Calculated properties

DSH gives VMgO3 [Cmcm] ((010) biaxial strain, ε∥ = -3%, ε⊥ = 0) a total magnetic moment per atom of 0.2 μB/atom. optB88-vdW gives SrSe2 [C2/c] a bulk modulus of 41 GPa.